First-principles data

Task: estimate the LDA on r2SCAN+rVV10 geometries result for a wurtzite-phase AlN (0001) layer between two grounded Ti-terminated TiN (111) contacts (8 cation planes thick, rock-salt TiN strained to fit the film, abrupt single-domain model, with 1/3 N added for each outermost cation at its top interface, polarized toward the top interface) (remark: not checked against measurements; includes any change in the interface's reconstruction).
Answer: energy change from the stoichiometric interface (relative to N2 at 0 K, uncorrected) -2.23 eV per N added